Calculated properties

| compound | space group | case | method | remark | result |
|---|---|---|---|---|---|
| tetragonal SrMg4 | I4/m | - | PET-OMAD-S (machine-learned potential) | - | elastic modulus C44 15.08 GPa; Poisson's ratio (Voigt–Reuss–Hill average) 0.276; longitudinal sound velocity v_l (polycrystalline) 4.350 km/s; speed of sound (shear waves, polycrystal) 2.418 km/s; Debye temperature (elastic) 266.2 K |
| (100)-oriented monoclinic CoNiInSb surface | P21 | t_film = 14.6 Å | DFT-r2SCAN | - | electronic density of states near the Fermi level (within about 0.2 eV) 0.625 states/eV per atom |
| Zn5Cd3S2Se4Te2 | Cm | - | DFT-PBEsol | - | atomic volume 25 A^3/atom |
| (311)-oriented cuprite Cu2O surface | - | t_film = 7.6 Å | DFT-r2SCAN | - | avg. NN distance r_NN 1.832 Å; geometric slab thickness excluding atomic radii 6.692 Å; separation of the closest pair of atoms 1.749 Å |
| WIrO4 | Cmmm | - | DFT (LDA) | - | ΔE_f -1.8 eV atom⁻¹ |
| (110)-oriented orthorhombic AgCuIn2Bi2 surface | F222 | t_film = 4.8 Å | DFT-HSE06 | - | electronic density of states near the Fermi level (within about 0.2 eV) 0.203 states/eV per atom |
| tetragonal ordered YIr2Ge0.5Si1.5 | P-4m2 | neutral Si interstitial (Si_i), 30-site supercell, all Δμ = 0 relative to the elemental phases | DFT-HSE06 | doubtful: it includes the strain energy of another functional's geometry | E_form 1.9 eV |
| (11-20)-oriented rhombohedral CoPd3 surface | R-3m | t_film = 8.1 Å | DFT-r2SCAN | doubtful: it includes the strain energy of another functional's geometry | surface energy σ 1.8 J/m² |
| triclinic InCrBF6 | P1 | - | r2SCAN+rVV10 | - | maximum atom-resolved spin moment 3.170 μ_B |
| (110)-oriented tetragonal AgCu2Al surface | P4mm | t_film = 10.9 Å | DFT-r2SCAN | - | surface energy σ 1.2 J/m² |
| Ca3InGa | - | slab model of the (001) surface, approximately 8 Å in thickness, {110}-oriented with respect to the parent tetragonal axes | HISS | - | vacuum work function 3.3 eV |
| (100)-oriented orthorhombic Mg2PtPd3 surface | Cmmm | t_film = 4.0 Å | DFT-HSE06 | - | vacuum work function 4.5 eV |
| Y3Ag3SnSe8 | R-3m | - | DFT-HSE06 | - | calculated widest gap in the density of states around E_F 0.692 eV; calculated energy separation between the highest filled and lowest empty states 0.484 eV |
| Ca3Ga4Si2 | - | slab model of the (110) surface, around 8 Å in thickness, indices relative to the ordered structure's axes | DFT-r2SCAN | - | electronic density of states near the Fermi level (within about 0.2 eV) 0.482 states/eV per atom |
| triclinic Sc3PTe | P-1 | neutral vacancy on the Sc sublattice (V_Sc) (site 3 of 3), 30-site supercell, all Δμ = 0 relative to the elemental phases | MACE-MPA-0 (machine-learned potential) | - | E_form 1.2 eV |
| cubic IrPtSi | F-43m | - | HISS | - | electronic density of states near the Fermi level (within about 0.4 eV) 0.208 states/eV per atom |
| cubic Rb2ScAgF6 | Fm-3m | - | DFT-PBEsol | - | calculated widest gap in the density of states around E_F 3.071 eV; calculated energy separation between the highest filled and lowest empty states 3.071 eV |
| tetragonal La5AlSe8 | I-4 | substitutional Br on the Se site (Br_Se) (site 1 of 2), 1 out of 16 | DFT-HSE06 | - | substitution energy E_sub 0.9 eV |
| InAu3Sn | Pmmn | - | DFT-PBEsol | - | electronic density of states near the Fermi level (within about 0.2 eV) 0.445 states/eV per atom |
| tetragonal FrLiWO4 | I-4 | neutral Li-on-W antisite defect (Li_W), 28 atoms/cell | LAK | doubtful: the cell's symmetry or starting geometry may have kept it from a lower structure | total spin magnetic moment of the cell 5 μ_B; maximum atom-resolved spin moment 1.071 μ_B |
| trigonal Ca3Au2AgIn3 | P31m | - | DFT-r2SCAN | - | electronic density of states near the Fermi level (within about 0.4 eV) 0.485 states/eV per atom |
| Hf3Ti4CN6 | R3m | - | TM | - | electronic density of states near the Fermi level (within about 0.4 eV) 0.355 states/eV per atom |
| monoclinic Ta4W3 | Cm | - | HSEsol | - | electronic density of states near the Fermi level (within about 0.2 eV) 0.627 states/eV per atom |
| orthorhombic Ag5Se2S | Imm2 | - | DFT-PBEsol | - | ΔE_f 0.0 eV atom⁻¹ |
| trigonal ordered ZrS0.5Se1.25Te0.25 | P3m1 | substitutional As on the S site (As_S) (site 1 of 2), 1 out of 6 | MACE-MPA-0 (machine-learned potential) | doubtful: it includes the strain energy of another functional's geometry | substitution energy E_sub 2.2 eV |
| monoclinic ordered HfS0.25Se0.75Te | Pm | - | r2SCAN+D3(BJ) | - | a 6.654 Å; lattice parameter b 3.855 Å; c-axis lattice parameter 13.12 Å |
| cubic CaRhCu4 | F-43m | - | DFT-HSE06 | - | electronic density of states near the Fermi level (within about 0.4 eV) 0.305 states/eV per atom |
| (100)-oriented tetragonal CeNi2As2 surface | P4/nmm | t_film = 6.3 Å | DFT-PBEsol | - | electronic density of states near the Fermi level (within about 0.2 eV) 1.901 states/eV per atom |
| tetragonal Hf2MoPt | P4/mmm | - | optB88-vdW | - | electronic density of states near the Fermi level (within about 0.4 eV) 0.644 states/eV per atom |
| (100)-oriented monoclinic Ca2AlF8 surface | C2/m | t_film = 13.1 Å | r2SCAN+D3(BJ)-ATM | - | surface energy σ 0.8 J/m² |
| (110)-oriented tetragonal RuPtNi2Al4 surface | P4mm | t_film = 10.6 Å | optB86b-vdW | - | vacuum work function 4.9 eV |
| Hf2PtNiSi2 | R3m | (11-20) surface, 10.4 Å film | DFT-r2SCAN | doubtful: the gap is so narrow that the bands may be crossed or inverted | calculated E_g 0.1 eV |